- TaSi₂ (10-10) [P6₄22] contact on ErNiSb (100) [F-43m]: r2SCAN+rVV10 with HSE06 band edges (remark: this method failed a lab check: a barrier's change between two metals on one substrate; 4f levels left out) barrier height ΦBn 0.12 eV, barrier height ΦBp 0.28 eV
- AuSn (0001) [P6₃/mmc] contact on Te (10-10) [P3₁21]: r2SCAN+rVV10 with HSE06 band edges (remark: this method failed a lab check: a barrier's change between two metals on one substrate) barrier height ΦBn 0.29 eV, barrier height ΦBp 0.13 eV
- amorphous HfO2 on GaSb: r2SCAN with hybrid band edges (remark: a learned potential made the glass; this method failed its lab check) CBO (HfO₂ relative to GaSb) 2.408 eV, VBO (GaSb relative to HfO₂) 3.308 eV
- ZrGe₂ in contact with InAs (110): r2SCAN with HSE06 band edges (remark: this method failed a lab check: a barrier's change between two contacts on one III–V crystal; this method failed a lab check: a barrier's change between two nitrides or other such compounds on Si or Ge) barrier height ΦBn -0.42 eV, barrier height ΦBp 0.66 eV
- Mo₂C (101) [Pbcn] contact on BaZnO₂ (10-10) [P3₁21]: r2SCAN+rVV10 with HSE06 band edges (remark: this method failed a lab check: a barrier's change between two metals on one substrate) barrier height ΦBn 1.48 eV, barrier height ΦBp 2.50 eV
- Ag(001) on CaF2(110) (fluorite structure): r2SCAN+rVV10 with HSE06 band edges barrier height ΦBn 4.30 eV
- Pm-3m Ba3SnO(110) on Fd-3m MgSc2S4(110): r2SCAN+rVV10 with HSE06 band edges (remark: this method failed a lab check: a barrier's change between two metals on one substrate) barrier height ΦBn 0.02 eV, barrier height ΦBp 2.59 eV
- Ca (001)/LaScO₃ (001): r2SCAN+rVV10 with HSE06 band edges barrier height ΦBn 1.36 eV
- Cu (111)/Pb-terminated PbTiO₃ (100): r2SCAN+rVV10 with HSE06 band edges barrier height ΦBn 1.22 eV
- NdHg (111) [Pm-3m] contact on Nb₂O₅ (100) [C2/c]: r2SCAN+rVV10 with HSE06 band edges (remark: this method failed a lab check: a barrier's change between two metals on one substrate; 4f levels left out) barrier height ΦBn 0.23 eV, barrier height ΦBp 3.88 eV
- P63/mmc Zr3Al3C5(0001) on I41/amd ScPO4(100): r2SCAN+rVV10 with HSE06 band edges (remark: this method failed a lab check: a barrier's change between two metals on one substrate) barrier height ΦBn 1.55 eV, barrier height ΦBp 5.16 eV
- LaBi (100) [Fm-3m] contact on CdTe (100) [F-43m]: r2SCAN+rVV10 with HSE06 band edges (remark: this method failed a lab check: a barrier's change between two metals on one substrate) barrier height ΦBn 0.51 eV, barrier height ΦBp 0.78 eV